Calculated properties

bare tetragonal SrTiO3(001), SrO-ended, ordered monolayer of the phosphonic acid C4H11O3P (R-PO(OH)2 → RPO3H* + H*, R = butyl, H* on a surface anion), packing density 4.95 molecules/nm², 3 per supercell; BEEF-vdW on rev-vdW-DF2 geometries (remark: not checked against measurements); grafting energy per molecule from the vapour onto the ungrafted surface (favourable when negative) -2.46 eV
unmodified GaN (10-10) surface, ordered monolayer of the carboxylic acid C7H6O2 (R-COOH → RCOO* + H*, R = phenyl, H* on a surface anion), packing density 3.04 molecules/nm², 1 per supercell; rev-vdW-DF2 (remark: not checked against measurements); grafting energy per molecule from the vapour onto the ungrafted surface (favourable when negative) -3.70 eV; SAM formation energy per area vs the unfunctionalized surface and gas-phase precursor (favorable when negative) -11.3 eV/nm²